DFT results

Crystal	Space group	System	Functional	Remark	Result
Fe grain-boundary diffusion in fcc Cu along the Σ5 (210)[001] symmetric tilt boundary	-	-	r²SCAN	this method missed its lab check	segregation energy from its most stable site in bulk Cu (negative if bound) -0.08 eV
rutile GeO2	P42/mnm	interstitial Zn	HSE	a lower state may be missing; a further charge may be stable; this method missed its lab check	highest stable charge 2 e; lowest stable charge 0.00 e